| formula | space group | system | theory | E_surf [J m-2] |
|---|---|---|---|---|
| Nb2WB2 | P4/mbm | (201) surface | r2SCAN | 3.23 |